1. BaLaTe₂ (P6₃/mmc): r²SCAN+rVV10 free-carrier plasma frequency 3.10 eV, rms Fermi velocity ⟨v_F²⟩^(1/2) 5.09 ×10⁵ m/s, ρλ 27.2 ×10⁻¹⁶ Ω m², lowest Drude plasma frequency 2.91 eV, maximum plasma frequency 3.44 eV, ρλ product along the best axis 22.2 ×10⁻¹⁶ Ω m²
2. Nb12IrPt3 (Pmmm): r2SCAN meta-GGA free-carrier plasma frequency 2.42 eV, rms Fermi velocity ⟨v_F²⟩^(1/2) 1.88 ×10⁵ m/s, ρλ 17.9 ×10⁻¹⁶ Ω m², lowest Drude plasma frequency 2.23 eV, maximum plasma frequency 2.52 eV, ρλ product along the best axis 16.3 ×10⁻¹⁶ Ω m²
3. Ca3IrIn (Fmmm): r2SCAN meta-GGA free-carrier plasma frequency 3.78 eV, rms Fermi velocity ⟨v_F²⟩^(1/2) 5.14 ×10⁵ m/s, ρλ 19.1 ×10⁻¹⁶ Ω m², lowest Drude plasma frequency 2.89 eV, maximum plasma frequency 5.08 eV, ρλ product along the best axis 12.0 ×10⁻¹⁶ Ω m²
4. PdCu2Ga2 (C2/m): r2SCAN meta-GGA free-carrier plasma frequency 7.04 eV, rms Fermi velocity ⟨v_F²⟩^(1/2) 10.2 ×10⁵ m/s, ρλ 10.5 ×10⁻¹⁶ Ω m², lowest Drude plasma frequency 6.08 eV, maximum plasma frequency 7.94 eV, ρλ product along the best axis 8.26 ×10⁻¹⁶ Ω m²
5. HfZrNb₂Ge₂ (I4mm): r2SCAN meta-GGA free-carrier plasma frequency 4.51 eV, rms Fermi velocity ⟨v_F²⟩^(1/2) 5.59 ×10⁵ m/s, ρλ 14.4 ×10⁻¹⁶ Ω m², lowest Drude plasma frequency 3.76 eV, maximum plasma frequency 4.85 eV, ρλ product along the best axis 12.9 ×10⁻¹⁶ Ω m²
6. Li₂Au₂GaGe (P6̄m2): r2SCAN meta-GGA free-carrier plasma frequency 6.92 eV, rms Fermi velocity ⟨v_F²⟩^(1/2) 11.1 ×10⁵ m/s, ρλ 11.7 ×10⁻¹⁶ Ω m², lowest Drude plasma frequency 6.72 eV, maximum plasma frequency 7.32 eV, ρλ product along the best axis 11.7 ×10⁻¹⁶ Ω m²
7. Nb₃InB₂ (P6₃/mmc): r2SCAN meta-GGA free-carrier plasma frequency 2.64 eV, rms Fermi velocity ⟨v_F²⟩^(1/2) 3.24 ×10⁵ m/s, ρλ 27.4 ×10⁻¹⁶ Ω m², lowest Drude plasma frequency 2.23 eV, maximum plasma frequency 2.82 eV, ρλ product along the best axis 23.9 ×10⁻¹⁶ Ω m²
8. Mg3CuAg4 (I4/mmm): r2SCAN meta-GGA free-carrier plasma frequency 8.05 eV, rms Fermi velocity ⟨v_F²⟩^(1/2) 12.2 ×10⁵ m/s, ρλ 9.55 ×10⁻¹⁶ Ω m², lowest Drude plasma frequency 8.00 eV, maximum plasma frequency 8.07 eV, ρλ product along the best axis 9.40 ×10⁻¹⁶ Ω m²
9. LaFeRhGe₂ (I4̄m2): r2SCAN meta-GGA free-carrier plasma frequency 1.72 eV, rms Fermi velocity ⟨v_F²⟩^(1/2) 2.19 ×10⁵ m/s, ρλ 39.0 ×10⁻¹⁶ Ω m², lowest Drude plasma frequency 1.57 eV, maximum plasma frequency 1.98 eV, ρλ product along the best axis 28.2 ×10⁻¹⁶ Ω m²
10. Fe₂Co₁₃ (P1̄): r2SCAN meta-GGA free-carrier plasma frequency 6.53 eV, rms Fermi velocity ⟨v_F²⟩^(1/2) 5.19 ×10⁵ m/s, ρλ 8.31 ×10⁻¹⁶ Ω m², lowest Drude plasma frequency 6.48 eV, maximum plasma frequency 6.56 eV, ρλ product along the best axis 8.10 ×10⁻¹⁶ Ω m²
11. Zr₂Ni₃CuIn₂ (P3m1): r2SCAN meta-GGA free-carrier plasma frequency 3.49 eV, rms Fermi velocity ⟨v_F²⟩^(1/2) 3.91 ×10⁵ m/s, ρλ 16.9 ×10⁻¹⁶ Ω m², lowest Drude plasma frequency 2.46 eV, maximum plasma frequency 3.91 eV, ρλ product along the best axis 14.0 ×10⁻¹⁶ Ω m²
12. Sr₄PdIn₃ (Pmm2): r2SCAN meta-GGA free-carrier plasma frequency 3.04 eV, rms Fermi velocity ⟨v_F²⟩^(1/2) 4.71 ×10⁵ m/s, ρλ 26.8 ×10⁻¹⁶ Ω m², lowest Drude plasma frequency 1.46 eV, maximum plasma frequency 4.18 eV, ρλ product along the best axis 15.3 ×10⁻¹⁶ Ω m²
13. VW₅Mo₂ (I4/mmm): r2SCAN meta-GGA free-carrier plasma frequency 7.11 eV, rms Fermi velocity ⟨v_F²⟩^(1/2) 8.79 ×10⁵ m/s, ρλ 9.12 ×10⁻¹⁶ Ω m², lowest Drude plasma frequency 7.09 eV, maximum plasma frequency 7.17 eV, ρλ product along the best axis 8.99 ×10⁻¹⁶ Ω m²
14. Ca₂Pd₃PtGe₄ (P4̄m2): r2SCAN meta-GGA free-carrier plasma frequency 5.16 eV, rms Fermi velocity ⟨v_F²⟩^(1/2) 6.67 ×10⁵ m/s, ρλ 12.7 ×10⁻¹⁶ Ω m², lowest Drude plasma frequency 3.21 eV, maximum plasma frequency 5.90 eV, ρλ product along the best axis 9.43 ×10⁻¹⁶ Ω m²
15. Y₄CNSe₂ (P2/m): r2SCAN meta-GGA free-carrier plasma frequency 3.62 eV, rms Fermi velocity ⟨v_F²⟩^(1/2) 6.15 ×10⁵ m/s, ρλ 24.1 ×10⁻¹⁶ Ω m², lowest Drude plasma frequency 2.93 eV, maximum plasma frequency 3.98 eV, ρλ product along the best axis 20.7 ×10⁻¹⁶ Ω m²
16. ScZr₂TaO (P4/mmm): r2SCAN meta-GGA free-carrier plasma frequency 4.42 eV, rms Fermi velocity ⟨v_F²⟩^(1/2) 4.74 ×10⁵ m/s, ρλ 12.2 ×10⁻¹⁶ Ω m²